orthorhombic RuNb3Ta2 (Cmmm); SevenNet-0 (machine-learned potential); formation energy -0.12 eV per atom